Calculated properties

SevenNet-0 (machine-learned potential) predicts that Al2Ga5As4Sb3 (R3m) (-1.5% biaxial strain in the (10-10) plane) has a ΔE vs. the undeformed cell of 3.092 meV/atom and a mean in-plane stress (negative in compression) of -1.279 GPa.
LDA+SOC predicts that the strontium calcium antimonide SrCaSb (I4/mmm) has an E_f of -1.00 eV per atom.
PBEsol+D3(BJ) predicts that orthorhombic copper germanate (-1.5% uniaxial strain along [010]) (remark: not the ground state) has a largest single-site spin moment (m_max) of 0.588 Bohr magnetons.
DFT (PBEsol) gives AsRhF6 (R-3) an E_f of -1.73 eV per atom.